Simulation summary

compound, space group, method, remark, "E_mix (ref. InGa₂Al₃N₆ and InB₂Al₃N₆, both P1) [meV/atom]"
InGaBAl3N6, Cm, SCAN, doubtful: it includes the strain energy of another functional's geometry, 68.97